Within r2SCAN meta-GGA, Y3RhIr2Zn3 (P-62m) is found to have an interband ε2 (0.5 eV) of 48, an interband ε2 (0.75 eV) of 46, an interband ε2 (1 eV) of 32, an interband ε2 (1.25 eV) of 38, an interband ε2 (1.5 eV) of 38 and an interband ε2 (2 eV) of 21.
Pd3In2Se2 (R-3m) was studied in r2SCAN meta-GGA, where its permittivity at 633 nm (ε1) equals 2.0 and its permittivity at 633 nm (ε2) equals 12.
Within r2SCAN+U, PdCrTaO6 (P42nm) is found to have a mean electron effective mass of 1.20 m_e.
Within r2SCAN meta-GGA, Fe2Al (P-3m1) is found to have an elastic constant (C11) of 300 GPa, an elastic constant (C12) of 98.4 GPa, an elastic constant (C13) of 56.6 GPa, an elastic constant (C33) of 372 GPa, an elastic constant (C44) of 76.9 GPa and an elastic constant (C14) of -52.6 GPa.
HfV6P4 (P-6m2) was studied in r2SCAN meta-GGA, where its magnetisation equals 0.18 T and its spin polarisation at Fermi level equals -28 %.
Within r2SCAN meta-GGA, Ti6Sn2ON (C2/m) is found to have a mean Bader charge (Ti) of 1.12 e, a mean Bader charge (Sn) of -1.66 e, a mean Bader charge (O) of -1.50 e and a mean Bader charge (N) of -1.94 e.
Zr6SnC (R-3) was studied in r2SCAN meta-GGA, where its bulk modulus equals 108 GPa.
Within r2SCAN meta-GGA, nickel titanium (P31m) is found to have a states at the Fermi level per eV per atom of its element (Ti 3d) of 0.86 and a states at the Fermi level per eV per atom of its element (Ni 3d) of 0.36.